According to RPBE//r2SCAN+rVV10, the removal of one surface atom as RuBr(g) on Br-adsorbed RuAl(110) (θ = 12.0 Br/nm², initially adsorbate-free surface) (1.00 nm² slab cell) (remark: not checked against measurements; a rebuilt layer, which a real surface needn't reach; an upper bound; r2SCAN+rVV10's magnetism here may be an artefact) has a removal energy (at the easiest site found, with any ligands taken from the surface) of 5.08 eV. At the HSE06 on r2SCAN geometries level, an O atom (bonded to 3 In and 1 Zn; 2.73 Å from the defect) at an O vacancy holding one H (charge -1; as H on metal; the missing O was bonded to 1 In, 1 Ga and 1 Zn; nearest metals In at 1.7 Å, Ga at 1.8 Å, Zn at 2.1 Å, Zn at 2.8 Å and Ga at 3.1 Å) in melt-quenched amorphous InGaZnO4 (quench rate 3 K/ps) (remark: such values missed their lab check; a learned potential made the glass; metals trap two of the electrons, and in HSE06 such forms are almost never as stable as charge +1) shows a quadrupole coupling C_Q of ¹⁷O of 2.03 MHz. At the r2SCAN+rVV10 level, Gd,Ti-codoped polar orthorhombic (Pca2_1) ZrO2 with Gd on 6.25% and Ti on 3.12% of the cation sites and compensating vacancies on 1.56% of the O sites (no applied stress, one quasirandom Zr29Gd2TiO63 supercell, single-domain homogeneous reversal, Pbcm-mediated, O crossing from one side of the cation planes to the other) shows a mean travel of the anions relative to the cations of 0.723 Å and an effective charge of an anion over its travel of -2.02 e. According to LDA, the Ruddlesden-Popper phase Ba3Zr2O7 ((001) film at +2% biaxial strain, space group Cmcm, the ideal Ruddlesden-Popper cell's axes a ≤ b) (remark: the same calculation in r2SCAN+rVV10 missed its lab check; its symmetry isn't settled; r2SCAN+rVV10 missed a lab check of how strain shifts anatase's soft mode) has a soft-mode frequency along a of 52 cm-1, a soft-mode frequency along b of 52 cm-1, a soft-mode frequency along c of 126 cm-1, a soft-mode share of the ionic permittivity along a of 0.71, a soft-mode share of the ionic permittivity along b of 0.71 and a soft-mode share of the ionic permittivity along c of 0.14. According to ωB97M-V//ωB97X-D3(BJ), the gas-phase electron-impact dissociative ionization e + BH2(NH3) → BH2⁺ + NH3 + 2e (remark: not checked against measurements) has a thermochemical threshold energy at 0 K of 9.45 eV. According to r2SCAN, aluminum at the coincidence-lattice interface of molybdenum (110) with the nitrogen-terminated (111) face of TiN (areal solute density 1/0.98 nm⁻², commensurate 14:13 surface cells, θ = 0.8°, ε(TiN) = 0.2%, -2.7%) (remark: this method missed its lab check; an idealized interface, with no sites tried inside the TiN; the fracture surfaces are metastable) has a Rice-Wang change in the work of separation per solute atom (negative if embrittling) (solute on the Mo fracture surface) of -0.94 eV and a change in the work of separation per area (solute on the Mo fracture surface) of -0.15 J/m². At the r2SCAN+rVV10 level, the reaction Ta-O + HF → Ta-F + H-O of one molecule with one Ta-O bond in Ta2O5 in non-crystalline form (before the molecule approaches the Ta of one TaO6 unit, at a typical 1.9 Å bond whose leaving O is shared by 3 Ta at 125° and 140° to it) (remark: a learned potential made the glass) shows a Bader charge of the attacked Ta of 2.97 e and a Bader charge of the leaving O of -1.21 e. At the LDA level, wurtzite AlN with Ca on 8.33% of the cation sites and Zr on 8.33% of the cation sites ((0001) film at -3% biaxial strain, one quasi-random Al40Ca4Zr4N48 cell) (remark: the same calculation in r2SCAN+rVV10 missed its lab check) shows an electromechanical coupling kt² of 4.0 %.